Task: estimate the optB88-vdW//rev-vdW-DF2 result for the reaction Mo((CH3)3CN)2(N(CH3)2)2* → Mo(CH3C(CH2)(CH3)N)((CH3)3CN)(N(CH3)2)2* + H* on Si-terminated hexagonal MoSi2(10-11) (remark: this method puts whole depositions too far uphill).
Answer: Δ_rE for separately adsorbed species -0.55 eV

Q: What does HSE06-D3(BJ)//r2SCAN+rVV10 give for the reaction O-H* + GeH4 → O-GeH3* + H2 on dried amorphous SiO₂ surface exposing strained Si sites (free OH density 1.4 nm⁻²) (surface cell area 1.45 nm²) (remark: not checked against measurements; one patch of a glass that a learned potential made; the slab has a lower form)?
A: The ΔE, separated reactants → adsorbed products is -0.37 eV, the ΔE_r for non-interacting reactants going to non-interacting products is -0.32 eV and the desorption energy of the gaseous by-product is 0.05 eV.

Q: What does r2SCAN+rVV10//rev-vdW-DF2 give for the reaction Rh(EtCp)(cod)* → Rh(cod)* + (EtCp)* on Rh(111) (cod: 1,5-cyclooctadiene) (remark: this method puts whole depositions too far uphill; the slab's lower magnetic state isn't used)?
A: The Δ_rE for separately adsorbed species is -2.32 eV.

Q: What does rev-vdW-DF2//r2SCAN+rVV10 give for the reaction MoCp2H2 → C10H11Mo* + H* (by C-H scission; MoCp2H2 = bis(cyclopentadienyl)dihydridomolybdenum) on clean molybdenum (110) surface (surface cell area 1.12 nm²) (remark: not checked against measurements)?
A: The ΔE, separated reactants → adsorbed products is -3.37 eV.

Q: What does RPBE//rev-vdW-DF2 give for the reaction Me-amd* → CH3CNCH3* + CH3N* on Ru/Si-terminated CsCl-type RuSi(110) (Me-amd: N,N'-dimethylacetamidinate) (remark: not checked against measurements)?
A: The Δ_rE for separately adsorbed species is 0.13 eV.

Q: What does r2SCAN+rVV10//rev-vdW-DF2 give for the reaction Ti(CH3CH(CH3)O)(CH3C(CH3)O)* → Ti(CH3CH(CH3)O)* + CH3C(CH3)O* on Al-terminated Al3Ti(110) (remark: this method puts whole depositions too far uphill; may include the slab's own magnetism; the program warned about an electronic state)?
A: The Δ_rE for separately adsorbed species is 1.04 eV.

Task: estimate the optB88-vdW//rev-vdW-DF2 result for SiH₃F(ads) → SiH₃(ads) + F(ads) on Si-terminated RhSi(011) (MnP type, axes b < a < c) (remark: not checked against measurements).
Answer: Δ_rE for separately adsorbed species -0.98 eV

Task: estimate the optB88-vdW//r2SCAN+rVV10 result for the reaction Ru(tmm)(CO)3 → Ru(tmm)(CO)2* + CO (Ru(tmm)(CO)3 = tricarbonyl(trimethylenemethane)ruthenium) on hydrogen-passivated Si₀.₅Ge₀.₅(100)-(2×1) surface with a single H on every dimer atom (surface cell area 1.22 nm²) (remark: not checked against measurements; one random arrangement of the alloy).
Answer: ΔE, separated reactants → adsorbed products 0.21 eV, ΔE_r for non-interacting reactants going to non-interacting products 0.41 eV and desorption energy of the gaseous by-product 0.20 eV

Q: What does r2SCAN+rVV10 give for the reaction Ti-O + NH3 → Ti-NH2 + H-O of one molecule with one Ti-O bond in TiO₂ glass (site selected for a low-lying product state, Ti–O distance 1.79 Å, first shell of 5 O for the attacked Ti and 2 Ti for the leaving O, Ti–O–Ti = 138°) (remark: this method missed its lab check on reaction energies; a learned potential made the glass; other bonds change too; the search is unsure in glasses with a metal; the attacked bond doesn't fully break)?
A: The energy of the product minus that of the free molecule plus the empty glass is -0.34 eV.

Task: estimate the rev-vdW-DF2 result for CH₃CH₂OH* → CH₂CH₂OH* + H* on Ru(0001) (remark: not checked against measurements).
Answer: Δ_rE for separately adsorbed species -0.26 eV

Q: What does optB88-vdW//rev-vdW-DF2 give for the reaction CH3C(N)NC(CH2)CH2O* + O* → CH3C(N)NC(CH2)CHO* + OH* on Cu(111) (remark: not checked against measurements)?
A: The Δ_rE for separately adsorbed species is -0.10 eV.

Q: What does r2SCAN+rVV10 give for the ligand transfer F* + BCl3 → Cl* + BFCl2, which hands Cl to a top Zr atom (originally bonded to 6 F; already with 2 Cl in place of as many F) on β-ZrF₄ (100) surface (1.54 nm² supercell) (remark: not checked against measurements; other bonds change too)?
A: The energy change of reaction, separated reactants to products after desorption is -0.31 eV.

Q: What does ωB97M-V//r2SCAN+rVV10 give for the reaction [C2F3O2]* + Mo(CO)6 → [C2F3O2]Mo(CO)5* + CO at a full inhibitor layer of CF3COOH (bound by CF3COOH + OH* → C2O2F3* + H2O; 3.6 per nm²) on a-Al₂O₃ with a surface OH coverage of 7.2 per nm² (surface cell area 1.11 nm²) (remark: not checked against measurements; one patch of a glass that a learned potential made; the separated products may be too high; the slab has a lower form)?
A: The ΔE_r for non-interacting reactants going to non-interacting products is 0.51 eV.

Q: What does optB88-vdW//r2SCAN+rVV10 give for the reaction N-H* + Ru(PhEt)(Et-chd) → N-Ru(PhEt)(Et-chd·H)* (Ru(PhEt)(Et-chd) = (1-ethyl-1,4-cyclohexadiene)(ethylbenzene)ruthenium) on amorphous Si₃N₄ with surface densities of 4.3 NH₂ and 4.3 NH per nm² (surface cell area 1.16 nm²) (remark: not checked against measurements; its edge-sharing tetrahedra may be unusually reactive; one patch of a glass that a learned potential made; the path runs on past a lower product; the slab has a lower form)?
A: The ΔE, separated reactants → adsorbed products is 0.39 eV.

Task: estimate the r2SCAN+rVV10 result for the reaction O-H* + benzaldehyde → O-(benzaldehyde·H)* on a-HfO₂ with a surface OH coverage of 6.7 per nm² (surface cell area 1.19 nm²) (remark: not checked against measurements; one patch of a glass that a learned potential made).
Answer: ΔE, separated reactants → adsorbed products -0.83 eV

Q: What does rev-vdW-DF2//r2SCAN+rVV10 give for the reaction Ru(PhEt)(Et-chd) → Ru(PhEt)* + Et-chd* (Ru(PhEt)(Et-chd) = (1-ethyl-1,4-cyclohexadiene)(ethylbenzene)ruthenium) at a full inhibitor layer of acetic acid (bound by AcOH → C2H3O2* + ½ H2; 5.6 per nm²), less one molecule per cell, on clean (100) surface of TiN (surface cell area 1.78 nm²) (remark: not checked against measurements)?
A: The ΔE, separated reactants → adsorbed products is -0.66 eV.

Task: estimate the rev-vdW-DF2 result for the reaction Ni(dmap)2* + O* → Ni(CH3N(CH2)CH2CH(CH3)O)(dmap)* + OH* on Ni(111) (dmap: 1-dimethylamino-2-propoxide) (remark: this method puts whole depositions too far uphill).
Answer: Δ_rE for separately adsorbed species -0.14 eV

Q: What does RPBE//r2SCAN+rVV10 give for the reaction Ga (adatom) + Si (top layer) → Ga (top layer) + Si (adatom) (an adatom's exchange into the top layer) on clean silicon (001) 2×1 surface under an equibiaxial in-plane strain of +1.5% (2.44 nm² supercell) (remark: not checked against measurements; a bare dimer is flat rather than buckled in some state; on this stretched face a flat dimer may be lower)?
A: The reaction energy (ΔE_rxn) is 0.55 eV and the reaction energy to the product at the most stable site found is 0.23 eV.

Q: What does optB88-vdW//rev-vdW-DF2 give for SiCl_ads + H_ads -> HCl_ads + Si_ads on Mo₅Si₃(110) (Si-terminated) (remark: not checked against measurements)?
A: The Δ_rE for separately adsorbed species is 1.82 eV.

Q: What does RPBE//rev-vdW-DF2 give for SiF_ads + H_ads -> HF_ads + Si_ads on Mo₃Si(110) (Si-terminated) (remark: not checked against measurements)?
A: The Δ_rE for separately adsorbed species is 0.91 eV.

Q: What does optB88-vdW//rev-vdW-DF2 give for the reaction IrCp(CO)2* → IrCp(CO)* + CO* on Ir(111) (remark: this method puts whole depositions too far uphill)?
A: The Δ_rE for separately adsorbed species is -0.41 eV.

Task: estimate the rev-vdW-DF2//r2SCAN+rVV10 result for the reaction HfCp2Cl2 → Hf(C5H5)2Cl* + Cl* (HfCp2Cl2 = dichlorobis(cyclopentadienyl)hafnium) at a full inhibitor layer of bis(dimethylamino)dimethylsilane (bound by SiMe2(NMe2)2 → SiC4H12N* + C2H6N*; 1.3 per nm²) on bare W(110) (1.48 nm² cell) (remark: not checked against measurements; a product has no bond to the surface, and might desorb; the inhibitors move aside, over an unknown barrier).
Answer: ΔE, separated reactants → adsorbed products 0.67 eV

Task: estimate the r2SCAN on r2SCAN+rVV10 geometries result for the reaction Si-N + HF → Si-F + H-N of one molecule with one Si-N bond in amorphous Si2N2O (at one 1.75 Å bond picked for a low transition state, with the attacked Si bonded to 4 N, and the leaving N to 3 Si at angles of 115° and 154° to the bond) (remark: the same calculation in r2SCAN+rVV10 missed its lab check on reaction energies; a learned potential made the glass; the attacked bond doesn't fully break).
Answer: energy of the product minus that of the free molecule plus the empty glass -0.08 eV

Task: estimate the RPBE//rev-vdW-DF2 result for the decomposition of Pt(CO)* to Pt* + CO* over silicon-terminated PtSi(011) (indexed with b < a < c) (remark: this method puts whole depositions too far uphill).
Answer: Δ_rE for separately adsorbed species 1.72 eV